Computed values

Crystal  Case  Method  Remark  in-plane surface stress τ in the direction of the 5.18 Å cell vector (positive in tension) [N/m]  Surface stress component perpendicular to the 5.18 Å axis (positive in tension) [N/m]  abs. shear surface stress (along the 5.18 Å cell axis) [N/m]
freestanding Hf0.5Zr0.5O2 membrane with (100) faces and 8 cation layers, derived from the tetragonal P42/nmc polymorph  Miller indices referred to a 3.6 × 3.6 × 5.2 Å cell, alternating Hf and Zr planes, 3 H2O adsorbed per 37 Å² cell on each surface  r²SCAN+rVV10  not checked against measurements; it may have no barrier to the lower form; only metastable  -0.73  2.37  0.71
slab model of the monoclinic HfO2 (-101) surface (P21/c, free-standing, 8 cation layers)  Cl substituted for O at 2 Cl per O, 1 O replaced per 35 Å² on each face  r²SCAN+rVV10  not checked against measurements  1.03  0.79  0.01
a free-standing (110) film of 4 cation layers cut from non-polar orthorhombic (Pbcn) ZrO2  indexed on a 5.0 × 5.6 × 5.2 Å cell, with 2 H2O taken up on each face per 39 Å² cell  r²SCAN+rVV10  not checked against measurements; the Pbcn crystal isn't quite a minimum; it may have no barrier to the lower form; only metastable  3.08  4.34  0.93